Calculations on ScZrRu2 (Fm-3m) with WC yield a DOS near EF (about ±0.2 eV) of 0.409 states/eV per atom and a ⟨vF⟩ of 6.837 10⁵ m/s.